Simulation summary

Crystal & Space group & Functional & Shear elastic modulus [GPa] & Elastic modulus (E) [GPa] \\
\hline
orthorhombic Sc$_2$Zr$_3$MoN$_6$ & No. 65 & DFT (PBEsol) & 153 & 385 \\
orthorhombic W$_2$AlGeB$_2$ & No. 38 & DFT (PBEsol) & 140 & 351 \\
monoclinic BeSiO$_3$ & No. 9 & r2SCAN meta-GGA & 75 & 180 \\
CaTe2O5 & P42/nbc & r2SCAN meta-GGA & 26 & 65 \\
tetragonal KCu$_4$S$_3$ & No. 123 & r2SCAN meta-GGA & 21 & 57 \\
K2GdBr5 & Pnma, no. 62 & r2SCAN meta-GGA & 11 & 27 \\
hexagonal Ti$_3$W$_4$C$_7$ & No. 194 & r2SCAN meta-GGA & 253 & 609 \\
tetragonal Sc$_2$VO$_4$(PO$_4$) & No. 119 & r2SCAN meta-GGA & 69 & 182 \\
rhombohedral Y$_3$Si$_2$ & No. 148 & r2SCAN meta-GGA & 42 & 104 \\
CdAlSbSe & R3m & r2SCAN meta-GGA & 24 & 62 \\
orthorhombic Ti$_5$WAlSnO & No. 31 & DFT (PBEsol) & 69 & 181 \\
monoclinic zinc metagermanate & No. 12 & DFT (PBEsol) & 52 & 136 \\
trigonal sodium hexahydroxyplatinate & No. 147 & r²SCAN+rVV10 & 23 & 58 \\
CsPaSb2 & P-3m1 & r²SCAN+rVV10 & 14 & 36 \\
trigonal WAsPSe$_2$ & No. 156 & r²SCAN+rVV10 & 26 & 65 \\
trigonal NaZr$_2$N$_3$ & No. 164 & r2SCAN meta-GGA & 89 & 220 \\
LiGaSi$_2$O$_6$ clinopyroxene & No. 15 & r2SCAN meta-GGA & 70 & 178 \\
Y6Hf12Ga4N9 & C2/m & r2SCAN meta-GGA & 104 & 256 \\
orthorhombic Li$_3$Ti$_3$Ta$_5$Ir$_8$Si$_8$ & No. 25 & r2SCAN meta-GGA & 98 & 254 \\
monoclinic Pb$_2$TeO$_5$ & No. 15 & r²SCAN+rVV10 & 30 & 79 \\
TiTa15Pt16Ga16 & I-43m & DFT (PBEsol) & 65 & 176 \\
cubic AgNiCo$_4$S$_8$ & No. 216 & r2SCAN meta-GGA & 38 & 103 \\
orthorhombic BaLu$_4$Sn$_4$Se & No. 59 & r²SCAN+rVV10 & 30 & 79 \\
hexagonal Li$_3$Sr$_4$CuAs$_4$ & No. 194 & r²SCAN+rVV10 & 40 & 94 \\
HfTaN2 & P4/mmm & r2SCAN meta-GGA & 152 & 392 \\
orthorhombic YBiO$_3$ & No. 62 & r2SCAN meta-GGA & 58 & 149 \\
tetragonal Ag$_{22}$Cu$_8$TiTa$_8$MoTe$_{36}$Se$_4$ & No. 81 & r²SCAN+rVV10 & 13 & 34 \\
antifluorite lithium telluride & - & r²SCAN+rVV10 & 20 & 49 \\
Y2Ru2O7 & Fd-3m & r2SCAN meta-GGA & 97 & 251 \\
hexagonal ThPd$_3$ & No. 194 & r2SCAN meta-GGA & 42 & 115 \\
monoclinic CuGa$_3$O$_5$ & No. 12 & r²SCAN+U+rVV10 & 66 & 176 \\
trigonal K$_2$Ba$_2$Ni$_3$TeO$_{12}$ & No. 164 & r²SCAN+U & 22 & 59 \\